DFT results

otherwise clean Si(001)-2×1, with one Ge atom in the nearest like top site that isn't bonded to the site, reaction BH2* → BH* + H* (decomposition of an adsorbed fragment; the group's H moves to a surface Si atom that is three or more bonds from its site, and its B atom bonds to a surface Si atom that is two bonds from its site) at the two atoms of one dimer (Si-BH2 and Si-H), 2.36 nm² cell
functional: r2SCAN+rVV10
remark: a bare dimer is flat rather than buckled in some state; a structure isn't fully relaxed; the surface rearranged as it relaxed
ZPE contribution to the activation energy: -0.12 eV

amorphous phase of In-Ga-Zn-O with 10:1:1 cation stoichiometry, Ga atom (bonded to 5 O at 1.89 to 1.99 Å), pristine structure from quench run 2
functional: DFT-r2SCAN
remark: such values missed their lab check; a learned potential made the glass
⁷¹Ga quadrupolar coupling constant C_Q: 7.2 MHz
electric-field-gradient (EFG) asymmetry η: 0.35

polar orthorhombic HfO2 (space group Pca2_1) with compensating V_O on 1.56% of O sites and Y on 6.25% of cation sites, the dopants filling adjacent cation planes normal to the b axis in turn, unstressed, Hf30Y2O63 simulation cell, uniform polarization switching through a tetragonal intermediate structure
functional: DFT (LDA)
c-axis spontaneous polarization, half the polarization change on switching: 51.9 μC/cm²

a parallel bilayer of WS2 in AbA BcB stacking, at -1% biaxial strain, sites lettered from the bottom, anions in capitals
functional: r2SCAN+rVV10
remark: not checked against measurements
Γ-point valence band edge referenced to the upper vacuum level: -5.632 eV
VBM weight on layer 1 from the bottom: 47 %
VBM weight on layer 2 from the bottom: 53 %
conduction-band minimum (CBM) located 0.53 of the way from Γ to K, measured from the upper-surface vacuum level: -3.964 eV
proportion of the conduction-band-edge state localised in layer 1 from the bottom: 59 %
proportion of the conduction-band-edge state localised in layer 2 from the bottom: 41 %

solid-phase Fe(CO)5, molecular crystal, SG C2/c, 2 f.u./primitive cell
functional: PBE0-D4//rev-vdW-DF2
remark: the same calculation in rev-vdW-DF2 missed its lab check on differences between like compounds; melting and decomposition are ignored; this method overstates metal-organics' vapor pressures, on average over tenfold
decimal logarithm of the saturated vapour pressure in Pa at -100 °C: -2.4
decimal logarithm of the saturated vapour pressure in Pa at -50 °C: 1.4
decimal logarithm of the saturated vapour pressure in Pa at 0 °C: 3.8
decimal logarithm of the saturated vapour pressure in Pa at 25 °C: 4.7
equilibrium sublimation temperature at p = 1 Torr: 236 K

clean Mo(110), surface Mo atom (bonded to 10 Mo, and to O and N of the adsorbate; 0.1 Å above the adsorbate-free surface's top heavy atom) beside reacted N2O (split into N2 (on Mo) and O (on Mo)), surface coverage 0.89 nm⁻²
functional: PBEsol ΔSCF on r2SCAN+rVV10 geometries
remark: other products may be lower
Mo 3d5/2 BE (vs. EF, one-point calibration to experiment): 228.25 eV
Mo 3d5/2 binding energy shift relative to the substrate peak: 0.35 eV

gas-phase reaction Sr(NEtMe)2 → SrH(NEtMe) + MeN=CHMe
functional: transition-state theory on ωB97M(2)//PBE0-D3(BJ)
remark: not checked against measurements; the saddle lies below the separated products
log10 of the HPL rate constant k∞ in s⁻¹ at 200 °C: 3.0
log10 of the HPL rate constant k∞ in s⁻¹ at 300 °C: 5.6
log10 of the HPL rate constant k∞ in s⁻¹ at 400 °C: 6.9

amorphous phase of In-Ga-Zn-O with 2:1:3 cation stoichiometry, O atom (bonded to 1 In and 3 Zn; 3.43 Å from the defect) at interstitial H (charge -1; as H on metal; nearest metals In at 1.7 Å, Ga at 2.6 Å, Zn at 2.7 Å, Ga at 2.8 Å and Zn at 3.1 Å)
functional: HSE06 on r2SCAN geometries
remark: such values missed their lab check; a learned potential made the glass; usually not the lowest form at this charge; includes a lasting rearrangement of the glass; the sign means little, as η is near 1
electric quadrupole coupling constant C_Q of the O-17 nucleus: -1.56 MHz

reaction Ir(EtCp)* → Ir(cyclo[C(CHCH3)CHCHCHCH])* + H* on Si-terminated IrSi(011) (axes b < a < c)
functional: rev-vdW-DF2
remark: this method puts whole depositions too far uphill
reaction energy for separately adsorbed reactants and products: -0.31 eV

bare TiO2 rutile (110) surface, surface Ti atom (bonded to 5 O, and to Cl of the adsorbate; 1.4 Å below the adsorbate-free surface's top heavy atom; one of 3 alike) beside the adsorbed product of the step HfCl4 → HfCl3* + Cl*, surface coverage 0.87 nm⁻²
functional: PBEsol ΔSCF on r2SCAN+rVV10 geometries
remark: its lab check passed, but had no case like this; its calibration, in a metal, may not carry over; the product may have lower forms; less sure, as electrons probably drifted into a level that the hole pulls down; less sure for a transition metal in a compound
Ti 2p3/2 BE (vs. E_vac of the adsorbate-free surface, one-point calibration to experiment): 463.41 eV

β-Si3N4(0001) with 6.0 NH2 and 6.0 NH per nm², F atom (in F5Mo; bonded to Mo; 2.1 Å above the adsorbate-free surface's top heavy atom; one of 4 alike) of reacted MoF6 (split into F5H2MoN (with NH2 from the slab, with no bond to the surface) and F (on Si)), coverage 0.67 per nm²
functional: r2SCAN ΔSCF on r2SCAN+rVV10 geometries
remark: not checked against measurements; other products may be lower
initial-state contribution to the fluorine 1s chemical shift from fluorine bonded to molybdenum in MoF6 vapour: -2.81 eV

Sb replacing one Rh atom at a depth of 0.5 Å in Si-terminated RhSi(011) (MnP structure), shortest axis b, longest axis c, antimony relaxes out of the lattice site
functional: rev-vdW-DF2
remark: this method missed its lab check on pure metals; metastable, as the impurity lies lower away from the site; reference state: a whole plane shifted sideways, so it may depend on the slab's size; reference state: metastable, as a structure with a displaced host atom lies lower
segregation energy relative to the equivalent site 3.3 Å below the surface (negative if this site is favored): -2.12 eV

bare Ru(0001), Al atom (bonded to O and 2 C, and to 3 Ru of the surface) of intact adsorbed AlMe2(OiPr), coverage 0.99 per nm²
functional: RPBE ΔSCF on r2SCAN+rVV10 geometries
remark: its lab check passed, but had no case like this; its calibration, in a metal, may not carry over; at best metastable, as a reacted form is lower
Al 2p3/2 BE (vs. EF, one-point calibration to experiment): 72.86 eV

ZnTe (space group F-43m), Na on Zn's site at the coherent twin boundary on (111), a rotation twin, charge -1
functional: DFT-r2SCAN
Bader charge on Na at the site closest to the fault plane: 0.80 e
nearest-neighbour distance of Na at the site closest to the fault plane: 2.868 Å
sodium Bader net charge away from the fault (bulk-like site): 0.80 e
Na nearest-neighbour distance far from the fault plane: 2.864 Å

AlSb, sulfur incorporated on the antimony sublattice
functional: r2SCAN+rVV10 with HSE06 band edges
remark: this method missed its lab check
most positive thermodynamically stable charge state: 1 e
lower limit of the stable charge states: 0.00 e

amorphous InGaZnO4 of low density (5.53 g/cm³), O atom (bonded to 2 Ga and 1 Zn; 3.79 Å from the defect) at an O vacancy (charge +2; the missing O was bonded to 1 In, 1 Ga and 1 Zn; nearest metals Zn at 2.4 Å, In at 2.5 Å, Ga at 2.7 Å, Zn at 3.0 Å and In at 3.2 Å)
functional: LAK on r2SCAN geometries
remark: such values missed their lab check; a learned potential made the glass
electric quadrupole coupling constant C_Q of the O-17 nucleus: 5.12 MHz